{"compound": "Cd3Zn2S5", "space_group": "R3m", "method": "HSE12", "computed Eg^dir [eV]": 2.628}